Task: estimate the r²SCANh result for C₄MgN₈Sr₂Zn (Pban).
Answer: low-frequency dielectric constant 10.1

Q: What does r²SCAN+U give for CoO₂ (C2/m)?
A: The largest atom-resolved magnetic moment is 0.88 Bohr magnetons, the magnetisation μ_0M is 0.00 T and the energy of the lowest non-ferromagnetic order relative to the ferromagnetic state is -11 meV per magnetic atom.

Task: estimate the strained cells' stresses (r²SCAN) result for Al₂Ca₃Sb₄ (Pnnm) (temperature: 900, bands: hse06, carriers: holes, doping: 19).
Answer: AMSET input longitudinal modulus 76 GPa

Q: What does r²SCAN give for Ga₂Ge₂IrRhRuZn (Pnn2)?
A: The V/N is 14.9 Å3/atom.

Task: estimate the r²SCAN+rVV10 result for MoS₄W (Pmma).
Answer: V/N 18.1 Å3/atom

Q: What does r²SCAN give for a (1 1 1̄)-oriented surface of Cs₃GaS₃ (C2/m)?
A: The specific surface energy is 0.17 J/m².

Task: estimate the r²SCAN+rVV10 result for CuAu-I ordered As₂GaIn.
Answer: formation enthalpy -0.38 eV per atom

Task: estimate the r²SCAN+rVV10 result for Ca₂PbS₃ (Cmcm).
Answer: V/N 24.1 Å3/atom

Task: estimate the r²SCAN+U result for Na4NiO3 (Cc).
Answer: shear modulus 24 GPa and E-modulus 62 GPa

Task: estimate the r²SCAN+U result for BiLu₇Mo₄O₂₄ (C2).
Answer: calculated smallest valence-to-conduction band separation at the same k-point 1.75 eV

Task: estimate the Meep, on r²SCAN result for AlBiGaInSb₂ (P3m1).
Answer: polarization extinction ratio (PER) of the wire grid at 365 nm 60.6 dB and transmission of the wire grid at 365 nm 58 %

Q: What does HSE06 with spin-orbit coupling where it matters, over all directions give for ZnSnO2 (Pmn21)?
A: The electron effective mass is 0.60 mₑ.

Q: What does r²SCAN give for Hf2(BO4)(PO4) (I-4m2) (temperature: 300, grain: 20)?
A: The lattice thermal conductivity along the c axis at room temperature (BTE, r2SCAN) is 20.95 W/mK.

Q: What does DD-r²SCANH with spin-orbit coupling give for O₈SnZr₃ (Pmmm)?
A: The excess of the smallest direct bandgap over the fundamental bandgap at the DD-r2SCANH level is 0.00 eV.

Q: What does Boltzmann equation in r²SCAN+U give for CoKMn₂O₆ (P3̄1m) (temperature: 300) (remark: without scattering by spins)?
A: The average lattice thermal conductivity at room temperature from the Boltzmann transport equation with r2SCAN+U is 24.21 W/mK, the lattice thermal conductivity along the least conductive direction at room temperature (r2SCAN+U) is 2.02 W/mK and the lattice thermal conductivity anisotropy κ_max/κ_min at room temperature (r2SCAN+U) is 17.5.

Q: What does Boltzmann equation in r²SCAN+rVV10, with Lu's mass set to 45 give for Lu2O2Se (P-3m1) (temperature: 300, mass of: Lu, mass: 45.0)?
A: The directionally averaged κ_L at room temperature from the r2SCAN phonon BTE with one element's mass altered is 17.05 W/mK, the largest principal value of the r2SCAN BTE lattice thermal conductivity tensor at room temperature with the mass of one element artificially altered is 18.43 W/mK, the κ_lat along the lowest-conductivity axis (T = 300 K, BTE, r²SCAN, mass of one atomic species changed) is 14.31 W/mK, the ratio of κ_ph along the most conductive direction to that along the least conductive at room temperature with one element assigned a different mass (Boltzmann transport, r²SCAN meta-GGA) is 1.29, the r2SCAN BTE isotope-pure κ_ph at room temperature, averaged over directions, with one element assigned a different mass is 17.84 W/mK and the average phonon linewidth-to-frequency ratio at room temperature from the r2SCAN Boltzmann transport equation with the mass of one element modified is 0.86 %.

Task: estimate the G₀W₀@r²SCAN, before the exciton result for F₆GeO₁₈S₆Se₂Te₂ (P1̄).
Answer: calculated fundamental gap from G0W0 without electron–hole interaction 3.73 eV

Q: What does PET-MAD, anharmonic (SCPH), static frequency at 300 K, on a structure that the potential relaxed and DFT didn't give for As₆BeZn₈ (Cmm2) (temperature: 300)?
A: The static SCPH frequency of the lowest zone-center optical mode at room temperature using an MLIP is 45 cm^-1.

Task: estimate the r²SCAN result for Ag₂In₈Rh₇ (I4/mmm).
Answer: formation enthalpy -0.42 eV per atom

Q: What does r²SCAN give for As₃BeGa₄Na₂Ni (R3m)?
A: The mass per unit volume is 4.90 g/cm3, the formation energy ΔE_cp relative to the most competing phases is 27 meV per atom, the cohesive energy is 3.21 eV per atom and the electronic density of states at the Fermi level N(E_F) is 0.08 per eV per atom.

Q: What does r²SCAN+rVV10 give for Ge₈S₃Tl₄ (R3̄m)?
A: The total magnetic moment per atom is 0.00 μB/atom.

Q: What does r²SCAN+rVV10 give for KPS₂ (Cc)?
A: The V/N is 26.4 Å3/atom.

Task: estimate the r²SCAN, for one domain at 0 K result for Gd₂O₆W (P2₁2₁2₁).
Answer: absolute c-axis piezoelectric strain coefficient d_33 0.0 pC/N

Task: estimate the r²SCAN+rVV10 result for MgO₂Sn (Pca2₁).
Answer: mass per unit volume 4.57 g/cm3 and cohesive energy 4.87 eV per atom